splitting of Si(CH3)(OH)2–OSiH3 (a cluster mimicking low-k organosilica) at the Si–O bond by HF and H3O⁺ acting together in water, 3 extra explicit H2O, [preassociated etchant] = 1 M, associative mechanism by ωB97M-V/C-PCM//B3LYP-D4 (remark: this method missed its lab check; in ωB97M-V/SMD it lies below a neighboring minimum, so is no barrier from that side) → Gibbs energy ΔG at 25 °C of transition state 3 (silicon–oxygen bond cleavage accompanied by hydrogen transfer) referenced to infinitely separated reactants 35.0 kJ mol⁻¹
Zr-O bond breaking by HF(aq) plus H3O⁺(aq) in ZrO2 modeled as a Zr(OH)2F-OZr(OH)3 cluster, explicit solvation by 3 extra waters, 1 molar etchant in preassociated form, bond from metal to entering group formed first by PBE0-D3(BJ)/SMD//B3LYP-D4 (remark: this method missed its lab check; in ωB97M-V/SMD it lies below a neighboring minimum, so is no barrier from that side; includes the metal's uptake of water; the metal may hold too few waters; forms with a further bridge, which can be much lower, were left out) → ΔG(TS3, 2 H transfers) vs. separated reactants at 25 °C -100.4 kJ mol⁻¹